Calculated properties

| crystal | space group | system | theory | result |
|---|---|---|---|---|
| NaNS2 | Imm2 | - | rSCAN | reciprocal of the direction-averaged inverse hole effective mass 2.532 mₑ |
| tetragonal CsO₂ | - | - | DFT (LDA) | lowest optical-branch frequency at the BZ center (negative for an imaginary mode) 161.5 cm-1 |
| GaBN2 | P-62m | at 0.5 GPa | rev-vdW-DF2 | conduction-band effective mass 0.39 mₑ |
| intermetallic W₃Ni₂Al₄ | No. 21 | - | DFT-PBEsol | cell volume per atom 14.1 A^3/atom |
| yttrium scandium indium nitride Y₃Sc₂InN₆ | No. 10 | - | DFT-PBE | reciprocal of the direction-averaged inverse hole effective mass 0.479 mₑ |
| intermetallic Li₆CuGa | No. 187 | - | PET-OMAD-S (machine-learned potential) | formation energy from the elements -0.07 eV/atom |
| hafnium zirconium oxide HfZrO₄ | No. 7 | - | DFT-PBEsol | reciprocal of the direction-averaged inverse hole effective mass 1.918 mₑ |
| CsRbPb2Cl6 | P4/mmm | - | DFT-PBEsol | cell volume per atom 35.3 A^3/atom |